{"formula": "Fd-3m Ge with [Be_Ge] = 1.4×10²¹ cm⁻³ (3.12% of lattice sites)", "case": "periodic charge-neutral doping, pristine r2SCAN lattice constants, SOC not included, using the L-valley conduction band edge", "xc": "LAK on r2SCAN geometries", "remark": "not checked against measurements", "cell volume times rms matrix element of the dopant potential between valence states separated by 0.78 Å⁻¹ and lying 0.40 eV from the band edge [eV Å³]": 91}